Crystal, Case, Theory, Remark, Initial-state Ga 1s core-level binding energy shift relative to the Ga average in the defect-free film [eV], Initial-state Ga 1s core-level binding energy shift relative to the same atom in the defect-free structure [eV]
amorphous InGaZnO4 of low density (4.75 g/cm³), "Ga atom (neighbours O at 1.79, 1.88 and 1.99 Å; H at 1.56 Å; nearest metal Ga at 3.02 Å; 1.56 Å from the defect) at interstitial H (charge -1; as H on metal; nearest metals Ga at 1.6 Å, Ga at 3.3 Å, Zn at 3.5 Å, Zn at 3.5 Å and Ga at 3.6 Å)", r²SCAN, "not checked against measurements; a learned potential made the glass; usually not the lowest form at this charge; includes a lasting rearrangement of the glass; without the cell's charged background, about 0.2 eV higher per unit of positive charge; with the core hole its sign may differ", -0.78, -0.45